Q: What does PET-OMAD-S (machine-learned potential) give for Nb$_3$As in Pm-3n?
A: The heat of formation is -0.4 eV atom⁻¹.

Q: What does rev-vdW-DF2 give for a freestanding sheet of BiSbSeTe$_2$ in P2$_1$/m (1L) (remark: doubtful: it includes the strain energy of another functional's geometry)?
A: The heat of formation is -0.2 eV atom⁻¹.

Q: What does DFT-PBE give for a (111)-oriented surface of vacancy-ordered double perovskite cesium platinum iodide (6.5 Å thick layer)?
A: The E$_{vac}$ − E$_{CBM}$ is 4.4 eV.

Q: What does MACE-MPA-0 (machine-learned potential) give for a (001)-oriented surface of WMoSi$_4$ in I4$_1$/amd (7.8 Å thick layer)?
A: The surface energy σ is 2.3 J/m^2.

Q: What does DFT-PBE give for a neutral Zn monovacancy in chalcopyrite zinc germanium phosphide in I-42d (vs. pure elements, 32 atoms/cell)?
A: The E$_{form}$ is 2.9 eV.

Task: estimate the rVV10 result for the (001) surface of AlCu in C2/m (4.3 Å film).
Answer: N(E) within ~0.2 eV of E$_F$ 0.414 states/eV per atom

Task: estimate the DFT-PBE result for the (010) surface of monoclinic HfO2 in P21/c (10.4 Å film) (remark: doubtful: it includes the strain energy of another functional's geometry).
Answer: surface energy σ 2.5 J/m^2

Q: What does DFT-r2SCAN give for Au$_2$SiPSb in Amm2 (remark: doubtful: it includes the strain energy of another functional's geometry)?
A: The heat of formation is 0.2 eV atom⁻¹.